Simulation summary

| Compound | Functional | Remark | ΔE_sub of W relative to the most stable W state there [eV] | Energy of substitutional W paired with an Ru-site vacancy, relative to the lowest-energy W state there [eV] | Relative energy of the W interstitial or interstitialcy, referenced to the most stable W state there [eV] |
|---|---|---|---|---|---|
| W diffusion along the (11-23)[1-100] symmetric tilt grain boundary in hcp Ru | DFT-PBEsol | the same calculation in r2SCAN missed its lab check | 0.00 | 1.88 | 1.90 |